Calculated properties

Formula; Space group; Functional; Result
Ag₂Ba₇Sr₂; Cm; DFT-r2SCAN; "nearest neighbours (Ba–Ag) 3.35 Å; nearest neighbours (Ba–Ba) 4.10 Å; nearest neighbours (Ba–Sr) 4.12 Å; nearest neighbours (Sr–Sr) 4.43 Å"
CrNiV₂; P4/mmm; DFT-r2SCAN; "mean Bader charge (V) 0.72 e; mean Bader charge (Cr) -0.29 e; mean Bader charge (Ni) -1.16 e"
C₆H₃Cl₂OTl; P2₁/c; DFT-HSE06; theoretical band gap 3.78 eV
AgBa₃Ga₂; Cmmm; DFT-r2SCAN; "electrons per atom (filled shells, Ba 5p) 6.0; band centre from the Fermi level (filled shells, Ba 5p) -14.04 eV; electrons per atom (filled shells, Ag 4d) 9.9; band centre from the Fermi level (filled shells, Ag 4d) -4.85 eV; electrons per atom (filled shells, Ga 4s) 1.7; band centre from the Fermi level (filled shells, Ga 4s) -5.55 eV"